DFT results

## wurtzite GaN, Mo$_\text{i}$, charge +1, spin 1/2, about C3v symmetry, nucleus: Ga with 4 N at 1.93 to 1.95 Å, 3.78 Å from the atom with the most spin, mean of 3 alike
HSE results
remark: the isotropic part lacks core polarization
⁶⁹Ga A-tensor eigenvalue of least magnitude: 24.4 MHz
⁶⁹Ga A-tensor eigenvalue of intermediate magnitude: 24.7 MHz
⁶⁹Ga principal hyperfine coupling constant (largest in magnitude): 29.9 MHz

## bare a-Al$_2$O$_3$, surface Al atom (bonded to 3 O, and to F of the adsorbate; 0.2 Å below the adsorbate-free surface's top heavy atom) beside reacted WF6 (split into F5W (on Al and O) and F (on Al)), coverage 0.90 per nm²
r2SCAN on r2SCAN+rVV10 geometries results
remark: one small patch, and a learned potential made the glass; other products may be lower
net Bader charge of the aluminum atom in the ground state: 2.48 e
net Bader charge of the core-ionized aluminum atom, core-hole charge included: 2.98 e